First-principles data

orthorhombic TaPt3 in #69 was studied in HSE06, where its density of states N(E) averaged over approximately EF ± 0.4 eV equals 0.283 states/eV per atom and its highest zone-center phonon frequency of the computed cell equals 187.2 cm-1.
L12 CrPd3 (uniaxial strain ∥ [001]: -1%) was studied in r2SCAN, where its density of states N(E) averaged over approximately EF ± 0.4 eV equals 1.105 states/eV per atom, its highest zone-center phonon frequency of the computed cell equals 242.6 cm-1, its maximum site-projected spin moment equals 3.567 Bohr magnetons, its strain energy Es equals 0.435 meV per atom and its σ (uniaxial, tension positive) equals -0.937 GPa.
tetragonal RbF2 in #139 was studied in HSE06 (remark: doubtful: the average over energy may be far from the value at the Fermi level itself, and can even change the other way), where its density of states N(E) averaged over approximately EF ± 0.4 eV equals 0.832 states/eV per atom.
monoclinic Zr6C3N2 in #12 was studied in PBEsol, where its density of states N(E) averaged over approximately EF ± 0.4 eV equals 0.305 states/eV per atom, its Hill-averaged shear modulus GH equals 146.8 GPa, its Hill-averaged Young's modulus equals 356.7 GPa, its νH equals 0.215, its polycrystalline longitudinal sound velocity equals 7.700 km s⁻¹ and its speed of sound (shear waves, polycrystal) equals 4.638 km s⁻¹.